{"formula": "orthorhombic Ba3Pd2P2", "sg": "Immm", "xc": "r2SCAN+rVV10", "elastic tensor component C44 [GPa]": 18.7, "elastic tensor component C55 [GPa]": 12.8, "elastic tensor component C66 [GPa]": 17.7}
{"formula": "tetragonal La8Ge5P", "sg": "I-4", "xc": "r2SCAN", "elastic tensor component C11 [GPa]": 101, "elastic tensor component C12 [GPa]": 32.3, "elastic tensor component C13 [GPa]": 31.3, "elastic tensor component C33 [GPa]": 94.9, "elastic tensor component C44 [GPa]": 25.5, "elastic tensor component C66 [GPa]": 26.0}
{"formula": "orthorhombic Pt3In2Bi", "sg": "Cmcm", "xc": "r2SCAN", "elastic tensor component C11 [GPa]": 153, "elastic tensor component C12 [GPa]": 120, "elastic tensor component C13 [GPa]": 86.3, "elastic tensor component C22 [GPa]": 159, "elastic tensor component C23 [GPa]": 88.7, "elastic tensor component C33 [GPa]": 258}
{"formula": "monoclinic Ca7NbSi2N9", "sg": "P21/m", "xc": "r2SCAN", "elastic tensor component C11 [GPa]": 192, "elastic tensor component C12 [GPa]": 55.5, "elastic tensor component C13 [GPa]": 82.7, "elastic tensor component C22 [GPa]": 217, "elastic tensor component C23 [GPa]": 47.0, "elastic tensor component C33 [GPa]": 204}
{"formula": "hexagonal CsNdO2", "sg": "P63/mmc", "xc": "r2SCAN", "elastic tensor component C11 [GPa]": 168, "elastic tensor component C12 [GPa]": 54.9, "elastic tensor component C13 [GPa]": 32.4, "elastic tensor component C33 [GPa]": 125, "elastic tensor component C44 [GPa]": 19.2}
{"formula": "tetragonal SrAg3Ge", "sg": "P4/nmm", "xc": "r2SCAN", "elastic tensor component C11 [GPa]": 83.7, "elastic tensor component C12 [GPa]": 39.3, "elastic tensor component C13 [GPa]": 59.1, "elastic tensor component C33 [GPa]": 96.5, "elastic tensor component C44 [GPa]": 27.3, "elastic tensor component C66 [GPa]": 26.4}
{"formula": "monoclinic Sr5As2P6", "sg": "C2/m", "xc": "r2SCAN+rVV10", "elastic tensor component C46 [GPa]": 12.2}
{"formula": "cubic RbCoF3", "sg": "Pm-3m", "xc": "r2SCAN+U", "elastic tensor component C11 [GPa]": 140, "elastic tensor component C12 [GPa]": 51.8, "elastic tensor component C44 [GPa]": 39.7}
{"formula": "orthorhombic YFe6Ga6", "sg": "Immm", "xc": "r2SCAN", "elastic tensor component C11 [GPa]": 242, "elastic tensor component C12 [GPa]": 60.8, "elastic tensor component C13 [GPa]": 84.6, "elastic tensor component C22 [GPa]": 261, "elastic tensor component C23 [GPa]": 48.3, "elastic tensor component C33 [GPa]": 249}
{"formula": "tetragonal Ni6RuPt", "sg": "P4/mmm", "xc": "r2SCAN", "elastic tensor component C11 [GPa]": 300, "elastic tensor component C12 [GPa]": 182, "elastic tensor component C13 [GPa]": 178, "elastic tensor component C33 [GPa]": 300, "elastic tensor component C44 [GPa]": 128, "elastic tensor component C66 [GPa]": 132}
{"formula": "Cu2Au4Zn3", "sg": "C2/m", "xc": "r2SCAN", "elastic tensor component C11 [GPa]": 164, "elastic tensor component C12 [GPa]": 132, "elastic tensor component C13 [GPa]": 124, "elastic tensor component C22 [GPa]": 159, "elastic tensor component C23 [GPa]": 125, "elastic tensor component C33 [GPa]": 159}
{"formula": "orthorhombic Cs3ScSb2", "sg": "Ibam", "xc": "r2SCAN+rVV10", "elastic tensor component C11 [GPa]": 19.1, "elastic tensor component C12 [GPa]": 9.3, "elastic tensor component C13 [GPa]": 5.1, "elastic tensor component C22 [GPa]": 24.1, "elastic tensor component C23 [GPa]": 10.8, "elastic tensor component C33 [GPa]": 37.9}
{"formula": "triclinic C6H8N10O10", "sg": "P-1", "xc": "r2SCAN+rVV10", "elastic tensor component C11 [GPa]": 60.0, "elastic tensor component C12 [GPa]": 19.6, "elastic tensor component C13 [GPa]": 27.8, "elastic tensor component C22 [GPa]": 35.9, "elastic tensor component C23 [GPa]": 13.5, "elastic tensor component C33 [GPa]": 31.5}
{"formula": "monoclinic Y3Ru2Zn4", "sg": "C2/m", "xc": "r2SCAN", "elastic tensor component C44 [GPa]": 22.6, "elastic tensor component C55 [GPa]": 28.2, "elastic tensor component C66 [GPa]": 47.0, "elastic tensor component C15 [GPa]": -5.1, "elastic tensor component C25 [GPa]": -8.9, "elastic tensor component C35 [GPa]": -19.5}
{"formula": "orthorhombic Mg3Rh2In", "sg": "Cmmm", "xc": "r2SCAN", "elastic tensor component C44 [GPa]": 89.1, "elastic tensor component C55 [GPa]": 66.3, "elastic tensor component C66 [GPa]": 0.8}
{"formula": "hexagonal Zr4InGaN2", "sg": "P-6m2", "xc": "r2SCAN", "elastic tensor component C11 [GPa]": 274, "elastic tensor component C12 [GPa]": 86.1, "elastic tensor component C13 [GPa]": 93.1, "elastic tensor component C33 [GPa]": 255, "elastic tensor component C44 [GPa]": 101}